Computed values

Q: What does r2SCAN meta-GGA give for a defect pair of a selenium substitutional and hydrogen at an interstitial site (Se_{Si}–H_{i}) in c-Si (net spin 0 μB at charge +1 and 1 μB at charge 0) (remark: depends on the cell's size; such values missed their lab check)?
A: The FWHM at 0 K of the luminescence from hole capture by a centre of charge 0 is 0.06 eV.

Task: estimate the r2SCAN meta-GGA result for a defect pair of a germanium-for-gallium substitution and hydrogen at an interstitial site (Ge_{Ga}–H_{i}) in wurtzite GaN (net spin 1 μB at charge +1 and 0 μB at charge 0, in a metastable form at charge 0) (remark: one charge is never the lowest (negative U); the pair isn't bound at some charges; such values missed their lab check).
Answer: FWHM at 0 K of the luminescence from hole capture by a centre of charge 0 0.43 eV

Task: estimate the r2SCAN meta-GGA result for interstitial Hf in monoclinic HfO2 (space group P21/c) (net spin 1 μB at charge +3 and 0 μB at charge +2) (remark: the host also self-traps holes; such values missed their lab check).
Answer: FWHM at 0 K of the luminescence from hole capture by a centre of charge +2 0.44 eV

Q: What does r2SCAN meta-GGA give for a molybdenum-for-silicon substitution (MoSi) in 4H-SiC (on the quasi-cubic site of Si, net spin 2 μB at charge 0 and 3 μB at charge -1) (remark: the spin is unsure; one charge would lose its carrier to a band; such values missed their lab check)?
A: The FWHM at 0 K of the luminescence from hole capture by a centre of charge -1 is 0.36 eV.

Task: estimate the HSE06 hybrid DFT result for silicon on the nitrogen site (SiN) in β-Si3N4 (on the N site with 3 Si neighbours at a mean 1.73 Å, net spin 0 μB at charge +1 and 1 μB at charge 0) (remark: one charge is never the lowest (negative U); such values missed their lab check).
Answer: luminescence band width at 0 K for capture of an electron by the defect with charge +1 0.49 eV and FWHM at 0 K of the luminescence from hole capture by a centre of charge 0 0.44 eV

Q: What does HSE06 hybrid DFT give for a gold substitutional (AuGe) in α-Ge (net spin 0 μB at charge +1 and 1 μB at charge 0) (remark: the spin is unsure; such values missed their lab check)?
A: The luminescence band width at 0 K for capture of an electron by the defect with charge +1 is 0.05 eV.